First-principles data

According to PBEsol, LaThP$_{2}$ [R$\bar{3}$m, rhombohedral] has a density of 7.06 g/cm³ and a states at Fermi level of 0.40 per eV per atom.
Measurements on LiBF4 (orthorhombic) find a density of 1.967 g/cm³. At the r²SCAN level, lithium tetrafluoroborate [P2$_{1}$/m, monoclinic] shows a density of 2.36 g/cm³ and a cohesive energy of 5.01 eV/atom.
At the r2SCAN+rVV10 level, CaIr$_{3}$B$_{4}$ [P6$_{3}$/m, hexagonal] shows a density of 12.44 g/cm³, an energy above competing phases of 145 meV/atom, a cohesive energy of 6.67 eV/atom and a states at Fermi level of 0.26 per eV per atom.
At the r2SCAN+rVV10 level, ZrGe2O6 [P-31m] shows a density of 5.91 g/cm³, an energy above competing phases of 41 meV/atom and a cohesive energy of 5.98 eV/atom.
According to r2SCAN+rVV10, S3O8 [P1] has a density of 2.30 g/cm³, an energy above competing phases of 19 meV/atom and a cohesive energy of 4.03 eV/atom.
According to r2SCAN+rVV10, ScZn$_{2}$ [P6/mmm, hexagonal] has a density of 5.76 g/cm³, an energy above competing phases of -31 meV/atom, a cohesive energy of 2.93 eV/atom and a states at Fermi level of 0.55 per eV per atom.
At the r2SCAN+rVV10 level, BaAg$_{2}$Se$_{2}$ [P$\bar{3}$m1, trigonal] shows a density of 6.48 g/cm³, an energy above competing phases of 18 meV/atom and a cohesive energy of 3.82 eV/atom.
Experiment gives Li2SiF6 (hexagonal, P321) a density of 2.8 g/cm³. According to r²SCAN, lithium hexafluorosilicate [P$\bar{3}$1m, trigonal] (ISPIN = 1) has a density of 3.20 g/cm³ and a cohesive energy of 4.81 eV/atom.